hafnium(IV) silicate in I41/amd, tetragonal, (H_i–Y_Hf) defect complex, charge-state-specific ground-state geometry / DD-r2SCAN (remark: not checked against measurements) / (+1/0) level relative to the valence band maximum: 0.70 eV / pressure coefficient of the (+1/0) charge transition level with respect to the valence band edge: -9 meV/GPa / rate of change with pressure of EC − ET for the (+1/0) level: 33 meV/GPa
single Pd atom adsorbed on clean AlN(10-10) / rev-vdW-DF2 (remark: the same calculation in r2SCAN+rVV10 missed its lab check on barriers) / hopping diffusion barrier E_hop along the lowest-barrier direction: 0.481 eV / surface migration energy by the hopping mechanism, second easiest direction: 0.800 eV
amorphous indium gallium oxide with an atomic In:Ga ratio of 3:1, O atom (bonded to 4 In; 2.52 Å from the defect) at interstitial H (charge -1; as H on metal; nearest metals In at 1.8 Å, Ga at 2.1 Å, In at 2.7 Å, In at 2.9 Å and In at 3.3 Å) / DFT-r2SCAN (remark: not checked against measurements; a learned potential made the glass; usually not the lowest form at this charge; without the cell's charged background, about 0.2 eV higher per unit of positive charge; with the core hole its sign may differ) / initial-state O 1s core-level binding energy shift relative to the O average in the defect-free film: -0.29 eV / initial-state contribution to the O 1s binding energy shift, referenced to the same atom with no defect present: -0.42 eV
dissociation of adsorbed SiH3Cl into SiH2Cl* and H* on Si-terminated CoSi2(111) bearing 1.8 PF3 per nm², 1.12 nm² surface supercell / harmonic transition-state theory on RPBE//rev-vdW-DF2 (remark: the saddle is mainly another motion than the bond's breaking; DFT didn't follow the whole path) / log10 of the backward rate constant in site⁻¹ s⁻¹ at 300 °C and unit coverages: 2.8
Y-substituted m-phase HfO2 (P21/c) with an Y cation fraction of 12.5% and a compensating O-vacancy fraction of 3.12%, epitaxially strained to the (001) plane of the polar phase at +2% biaxial strain, in its own lowest-energy orientation, single Hf28Y4O62 SQS / r2SCAN+rVV10 / average dynamical charge of Y, Born (transverse): 3.91 e / average dynamical charge of Hf, Born (transverse): 5.07 e / average dynamical charge of O, Born (transverse): -2.54 e
O vacancy with added 2 F near the interface of amorphous Al2O3 on SnO(001), d_int = 1.1 Å (in a-Al2O3, from interface #1) / HISS (remark: one site in one model; not checked against measurements) / binding energy of 2 F relative to free atoms (positive = bound), in charge state 0 before and after: 12.45 eV / binding energy w.r.t. 2 gas-phase F atoms (positive when bound), Fermi level at the valence band edge of SnO: 12.45 eV / binding energy relative to 2 free F atoms (positive if bound), Fermi level at mid-gap of SnO: 12.45 eV / binding energy w.r.t. 2 gas-phase F atoms (positive when bound), Fermi level at the conduction band edge of SnO: 12.45 eV
zinc monoxide, (S_O–N_O) defect complex, charge +2, spin 1/2, about C1 symmetry, nucleus: O with 4 Zn at 1.96 to 1.99 Å, 3.05 Å from the atom with the most spin / PBEsol on HSE06 geometries / isotropic ¹⁷O hyperfine constant A_iso: -6.26 MHz / electron–nuclear dipolar coupling constant T for ¹⁷O (A∥ = A_iso + 2T): -5.31 MHz / ¹⁷O quadrupole coupling constant: -0.48 MHz / Voronoi atomic spin population ρ: 0.033 electrons
interstitial H in a non-crystalline In-Si-Zn mixed oxide (In:Si:Zn = 3:1:2 by moles of metal), charge +1, hydroxyl O bonded to In at 2.13, 2.16 and 2.36 Å, next O at 2.4 Å from H / DFT-r2SCAN (remark: a learned potential made the glass; this method's wavenumbers just missed their lab check) / harmonic O–H stretch wavenumber: 3704 1/cm / d(O–H): 0.969 Å / Bader charge on H: 0.58 e
amorphous In-Ga-Zn oxide (In:Ga:Zn = 3:2:1), Ga atom (bonded to 5 O; 2.62 Å from the defect) at an O vacancy (charge +2; the missing O was bonded to 2 In, 1 Ga and 1 Zn; nearest metals In at 2.4 Å, In at 2.5 Å, Ga at 2.6 Å, Zn at 2.9 Å and Zn at 3.0 Å) / LAK on r2SCAN geometries (remark: such values missed their lab check; a learned potential made the glass) / ⁷¹Ga C_Q: -14.6 MHz
amorphous indium gallium oxide with an atomic In:Ga ratio of 1:1, O vacancy holding one H (charge 0; as H on metal; the missing O was bonded to 2 In and 1 Ga; nearest metals Ga at 2.0 Å, In at 2.0 Å, In at 2.1 Å, In at 3.7 Å and Ga at 3.7 Å) / DFT-r2SCAN (remark: not checked against measurements; a learned potential made the glass; it may ionize in a larger cell; this form is never the stable one in HSE06) / RMS field spread σB of the whole In, Ga and H EPR hyperfine pattern about its center of gravity: 116.7 mT / overall ESR hyperfine broadening from In, Ga and H nuclei (standard deviation σ, single dominant nucleus excluded): 38.0 mT / normalized participation ratio of the spin density (~180-atom cell): 0.030
amorphous multicomponent oxide with In, Ga and Zn cations in a mole ratio of 3:1:2, O atom (bonded to 3 In and 1 Ga; 3.76 Å from the defect) at interstitial H (charge -1; as a hydroxyl; nearest metals Zn at 2.6 Å, In at 2.8 Å, Ga at 2.8 Å, In at 2.8 Å and Zn at 2.9 Å) / HSE06 on r2SCAN geometries (remark: such values missed their lab check; a learned potential made the glass; it may ionize in a larger cell; metals trap two of the electrons, and in HSE06 such forms are almost never as stable as charge +1) / C_Q(¹⁷O): -2.73 MHz
bare TiN(100) surface, surface Ti atom (bonded to H and 5 N; 0.1 Å below the adsorbate-free surface's top heavy atom) beside intact adsorbed AlHMe2, θ = 0.86 nm⁻² / r2SCAN+rVV10 / r(Ti-H): 1.95 Å / minimum bond distance r_min(Ti–N): 2.05 Å / longest Ti-N bond distance: 2.22 Å